## silicon monophosphide (SiP) in P-62c
r²SCAN+rVV10 results
magnetic moment per atom: 0.00 μB/atom

## Os2Al3 in I4/mmm
DFT-r2SCAN results
magnetic moment per atom: 0.00 μB/atom

## K8Na6Cu30Au15 in P4/mmm
DFT-r2SCAN results
magnetic moment per atom: 0.00 μB/atom

## PdRe2O8 in C2
vdW-DF3-opt2 results
magnetic moment per atom: 0.00 μB/atom

## TbAlB4 in Pbam
DFT-r2SCAN results
remark: 4f moments left out
magnetic moment per atom: 0.00 μB/atom

## indium trifluoride (InF3) in R-3c
r²SCAN+rVV10 results
magnetic moment per atom: 0.00 μB/atom

## Ag3In2V3O12 in Ia-3d
r²SCAN+U results
magnetic moment per atom: 0.00 μB/atom

## Rb2ZrAs2 in Ibam
DFT-r2SCAN results
magnetic moment per atom: 0.00 μB/atom

## wurtzite BeS in P63mc
r²SCAN+rVV10 results
magnetic moment per atom: 0.00 μB/atom

## NdWN3 in Pna21
DFT-r2SCAN results
remark: 4f moments left out
magnetic moment per atom: 0.00 μB/atom

## YCI in P21/c
r²SCAN+D4 results
magnetic moment per atom: 0.00 μB/atom

## Bi2ZnO2F4 in P21/c
DFT-HSE06 results
magnetic moment per atom: 0.00 μB/atom